Computed values

Formula, Symmetry, Functional, E_f [eV per atom]
SnAl3In2Sr5, #187, DFT-r2SCAN, -0.50